crystal & case & functional & remark & quadrupole coupling C_Q of ¹⁷O [MHz] \\
\hline
amorphous In-Ga-Zn oxide (In:Ga:Zn = 2:3:1) & O atom (bonded to 2 Ga and 1 Zn; 2.46 Å from the defect) at interstitial H (charge -1; as H on metal; nearest metals Zn at 1.6 Å, Ga at 1.7 Å, Ga at 3.2 Å, Ga at 3.5 Å and Zn at 3.6 Å) & HSE06 on r2SCAN geometries & such values missed their lab check; a learned potential made the glass; usually not the lowest form at this charge & 6.19 \\